| Formula | Space group | System | Theory | Result |
|---|---|---|---|---|
| VMoS$_2$Se$_2$ | - | isolated sheet | DFT (PBEsol) | avg. NN distance r$_{NN}$ 2.390 Å; vertical height h between the lowest and highest atoms 3.204 Å; lattice parameter a 3.187 Å; cell parameter along the b axis 5.524 Å; mean distance between the molybdenum site and the 6 closest atoms 2.459 Å |
| KBa$_4$Bi$_3$O | I4/mcm, tetragonal | in the unit cell of KBa$_4$Sb$_3$O | DFT (PBE) | avg. NN distance r$_{NN}$ 2.901 Å; average first-shell bond length around the Bi site 3.887 Å |